Zr5CdPb3 (P6_3/mcm, No. 193), structure optimized with r2SCAN by GGA-PBEsol -> ballistic-limit conductance per cross-sectional area, current crossing the (0001) plane 0.495 ×10¹⁵ S/m², ballistic-limit conductance per cross-sectional area, current crossing the (10-10) plane 0.205 ×10¹⁵ S/m², ballistic-limit conductance per cross-sectional area, current crossing the (11-20) plane 0.208 ×10¹⁵ S/m², ballistic-limit conductance per cross-sectional area, current crossing the (10-11) plane 0.424 ×10¹⁵ S/m²
niobium indium carbide MAX phase, structure optimized with r2SCAN by HSE -> ballistic-limit conductance per cross-sectional area, current crossing the (0001) plane 0.381 ×10¹⁵ S/m², ballistic-limit conductance per cross-sectional area, current crossing the (10-10) plane 0.546 ×10¹⁵ S/m², ballistic-limit conductance per cross-sectional area, current crossing the (11-20) plane 0.541 ×10¹⁵ S/m², ballistic-limit conductance per cross-sectional area, current crossing the (10-11) plane 0.544 ×10¹⁵ S/m²
YZnAl (P6_3/mmc, No. 194), structure optimized with r2SCAN by HSE -> ballistic-limit conductance per cross-sectional area, current crossing the (0001) plane 0.327 ×10¹⁵ S/m², ballistic-limit conductance per cross-sectional area, current crossing the (10-10) plane 0.457 ×10¹⁵ S/m², ballistic-limit conductance per cross-sectional area, current crossing the (11-20) plane 0.474 ×10¹⁵ S/m², ballistic-limit conductance per cross-sectional area, current crossing the (10-11) plane 0.458 ×10¹⁵ S/m²
hexagonal molybdenum phosphide by TASK (remark: not checked against measurements) -> ballistic-limit conductance per cross-sectional area, current crossing the (0001) plane 0.737 ×10¹⁵ S/m², ballistic-limit conductance per cross-sectional area, current crossing the (10-10) plane 0.592 ×10¹⁵ S/m², ballistic-limit conductance per cross-sectional area, current crossing the (11-20) plane 0.599 ×10¹⁵ S/m², ballistic-limit conductance per cross-sectional area, current crossing the (10-11) plane 0.683 ×10¹⁵ S/m², orientation-averaged ballistic conductance per unit area 0.657 ×10¹⁵ S/m²
iridium by r²SCAN (remark: not checked against measurements) -> ballistic-limit conductance per cross-sectional area, current crossing the (001) plane 2.02 ×10¹⁵ S/m², ballistic-limit conductance per cross-sectional area, current crossing the (110) plane 2.01 ×10¹⁵ S/m², ballistic-limit conductance per cross-sectional area, current crossing the (111) plane 1.89 ×10¹⁵ S/m², orientation-averaged ballistic conductance per unit area 2.01 ×10¹⁵ S/m²
YAlSi (Cmcm, No. 63), r2SCAN-relaxed structure, a < c < b by GGA-PBEsol -> ballistic-limit conductance per cross-sectional area, current crossing the (001) plane 0.374 ×10¹⁵ S/m², ballistic-limit conductance per cross-sectional area, current crossing the (100) plane 0.504 ×10¹⁵ S/m², ballistic-limit conductance per cross-sectional area, current crossing the (010) plane 0.269 ×10¹⁵ S/m², ballistic-limit conductance per cross-sectional area, current crossing the (110) plane 0.478 ×10¹⁵ S/m², ballistic-limit conductance per cross-sectional area, current crossing the (101) plane 0.452 ×10¹⁵ S/m², ballistic-limit conductance per cross-sectional area, current crossing the (011) plane 0.362 ×10¹⁵ S/m²
1T-nickel ditelluride (P-3m1, No. 164), structure optimized with r2SCAN by GGA-PBEsol (remark: without dispersion, so weakly bound layers or chains may lie too far apart) -> ballistic-limit conductance per cross-sectional area, current crossing the (0001) plane 0.534 ×10¹⁵ S/m², ballistic-limit conductance per cross-sectional area, current crossing the (10-10) plane 0.556 ×10¹⁵ S/m², ballistic-limit conductance per cross-sectional area, current crossing the (11-20) plane 0.567 ×10¹⁵ S/m², ballistic-limit conductance per cross-sectional area, current crossing the (10-11) plane 0.543 ×10¹⁵ S/m²
LaIr3Ge2 (P6/mmm, No. 191), structure optimized with r2SCAN by HSE -> ballistic-limit conductance per cross-sectional area, current crossing the (0001) plane 0.661 ×10¹⁵ S/m², ballistic-limit conductance per cross-sectional area, current crossing the (10-10) plane 0.238 ×10¹⁵ S/m², ballistic-limit conductance per cross-sectional area, current crossing the (11-20) plane 0.238 ×10¹⁵ S/m², ballistic-limit conductance per cross-sectional area, current crossing the (10-11) plane 0.558 ×10¹⁵ S/m²
La3Ru8B6 (Fmmm, No. 69), relaxed using the r2SCAN functional, a the shortest axis and c the longest by GGA-PBEsol -> ballistic-limit conductance per cross-sectional area, current crossing the (111) plane 0.563 ×10¹⁵ S/m²
La3Pt4 (R-3, No. 148), structure optimized with r2SCAN by r²SCAN -> ballistic-limit conductance per cross-sectional area, current crossing the (0001) plane 0.318 ×10¹⁵ S/m², ballistic-limit conductance per cross-sectional area, current crossing the (10-10) plane 0.219 ×10¹⁵ S/m², ballistic-limit conductance per cross-sectional area, current crossing the (11-20) plane 0.217 ×10¹⁵ S/m², ballistic-limit conductance per cross-sectional area, current crossing the (10-11) plane 0.299 ×10¹⁵ S/m²
NbNiSi (Pnma, No. 62), r²SCAN geometry, b < a < c setting by r²SCAN + SOC -> ballistic-limit conductance per cross-sectional area, current crossing the (001) plane 0.394 ×10¹⁵ S/m², ballistic-limit conductance per cross-sectional area, current crossing the (100) plane 0.497 ×10¹⁵ S/m², ballistic-limit conductance per cross-sectional area, current crossing the (010) plane 0.338 ×10¹⁵ S/m², ballistic-limit conductance per cross-sectional area, current crossing the (110) plane 0.375 ×10¹⁵ S/m², ballistic-limit conductance per cross-sectional area, current crossing the (101) plane 0.457 ×10¹⁵ S/m², ballistic-limit conductance per cross-sectional area, current crossing the (011) plane 0.359 ×10¹⁵ S/m²
L12 lanthanum tristannide, structure optimized with r2SCAN by r²SCAN + SOC -> ballistic-limit conductance per cross-sectional area, current crossing the (001) plane 0.740 ×10¹⁵ S/m², ballistic-limit conductance per cross-sectional area, current crossing the (110) plane 0.722 ×10¹⁵ S/m², ballistic-limit conductance per cross-sectional area, current crossing the (111) plane 0.716 ×10¹⁵ S/m²